DFT results

At the rev-vdW-DF2 level, the band of the skeletal bend at N bonded to two C and Hf (mixed with the skeletal bend at Hf bonded to three N and O; 2 modes per cell) at the reacting site after the step O-H* + Hf(NEtMe)4 → O-Hf(NEtMe)3* + HNEtMe on amorphous SiO2 with 4.1 OH per nm² (1.5 nm² cell) (remark: not checked against measurements; one small patch, and a learned potential made the glass; the product may have lower forms; less sure, as it couples to atoms that were held) shows an infrared intensity (per cell, field normal to the surface) of 3.9 km/mol.
At the rev-vdW-DF2 level, the band of the bend of SiH bonded to Ge and two Si (2 modes per cell) at the reacting site before the step Cl* + H* → HCl(g) (at two bonded surface atoms (Si-Cl and Ge-H)) on Si(110) slab with H atoms on the remaining surface sites (A_cell = 1.3 nm²) (remark: not checked against measurements) shows an infrared intensity (per cell, field normal to the surface) of 1.9 km/mol.
At the GGA-PBEsol level, the band of the Al-N stretch of NH2 bonded to Al (mixed with the motion of the slab's own bonds; the higher in wavenumber of 2 such; one mode per cell) on AlN(0001) with NH2 and NH3 coadsorbed in a 3:1 ratio and occupying all top-layer Al sites (A_cell = 1.0 nm²) (remark: not checked against measurements; the slab has an unscreened polarization field; less sure, as it couples to atoms that were held) shows an infrared intensity (per cell, field normal to the surface) of 200 km/mol.
At the r²SCAN+rVV10 level, the band of the rock of CH3 bonded to C (the 2nd highest in wavenumber of 4 such; 3 modes per cell) at the reacting site after the step Ge-H* + Hf(NEtMe)4 → Ge-Hf(NEtMe)3* + HNEtMe on Ge(100)-(2×1):H with one H bonded to each Ge of every dimer (A_cell = 1.3 nm²) (remark: not checked against measurements; this method's intensities are noisy on Si and Ge, and weak ones by twofold or more; the product may have lower forms) shows an infrared intensity (per cell, field normal to the surface) of 9.3 km/mol.
At the r²SCAN+rVV10 level, the band of the symmetric Ru-N stretch of NH bonded to N and two Ru (mixed with the skeletal bend at NH bonded to N and two Ru; skeletal bend at Ru bonded to N and 9 Ru; one mode per cell) at the reacting site after the step N2H4 → NHNH2* + H* (N2H4 dissociates at a bond to H) on bare ruthenium (0001) substrate (A_cell = 1.0 nm²) (remark: not checked against measurements; the product may have lower forms) shows an infrared intensity (per cell, field normal to the surface) of 0.6 km/mol.
According to GGA-PBEsol, the band of the antisymmetric Mo-F stretch of F bonded to Mo (the lower in wavenumber of 2 such; 2 modes per cell) at the reacting site after the step O-MoF5* + H2O → O-MoF4(OH)* + HF (earlier: MoF6 binds at O-H and loses F as HF) on hydroxylated alpha-Al2O3 (0001) carrying 15.3 × 10¹⁴ bridging OH/cm² (A_cell = 1.4 nm²) (remark: not checked against measurements; the product may have lower forms; less sure, as it couples to atoms that were held; rough, from few k-points) has an infrared intensity (per cell, summed over both in-plane directions) of 120 km/mol.
According to GGA-PBEsol, the band of the umbrella of CH3 bonded to O (3 modes per cell) at the reacting site after the step N-H* + Hf(OMe)4 → N-Hf(OMe)3* + MeOH on β-Si3N4(0001) covered with NH2 (6.0 nm⁻²) and NH (6.0 nm⁻²) (A_cell = 1.5 nm²) (remark: not checked against measurements; the product may have lower forms; rough, from few k-points) has an infrared intensity (per cell, summed over both in-plane directions) of 16 km/mol.
At the GGA-PBEsol level, the band of the antisymmetric Ge-H stretch of GeH3 bonded to Si (one mode per cell) at the reacting site after the step GeH4(g) → GeH3* + H* (at the two atoms of one dimer (bare Si and bare Si)) on clean Si0.25Ge0.75(001)-2×1 (2.5 nm² cell) (remark: not checked against measurements; the product may have lower forms; rough, from few k-points) shows an infrared intensity (per cell, summed over both in-plane directions) of 190 km/mol.
At the GGA-PBEsol level, the band of the bend of OH bonded to two Hf (the lower in wavenumber of 2 such; 2 modes per cell) at the reacting site before the step O-H* + MoO2Cl2 → O-MoO2Cl* + HCl on hydroxylated m-HfO2(-111) (2.3 terminal OH and 2.3 μ-OH per nm²) (A_cell = 1.3 nm²) (remark: not checked against measurements) shows an infrared intensity (per cell, field normal to the surface) of 44 km/mol.
At the GGA-PBEsol level, the band of the symmetric Si-C stretch of CH3 bonded to Si (one mode per cell) at the reacting site after the step O-H* + SiMe3(NMe2) → O-SiMe3* + HNMe2 on hydroxylated wz-ZnO(0001) with 5.6 OH per nm² in bridging positions (A_cell = 1.1 nm²) (remark: not checked against measurements; the slab has an unscreened polarization field; the product may have lower forms; rough, from few k-points) shows an infrared intensity (per cell, summed over both in-plane directions) of 0.1 km/mol.